First-principles data

| Formula | Symmetry | Case | Theory | Remark | Formation energy [eV/atom] |
|---|---|---|---|---|---|
| PtPI | P3m1, No. 156 | sheet, 1 ML | PW91 | doubtful: it includes the strain energy of another functional's geometry | -0.12 |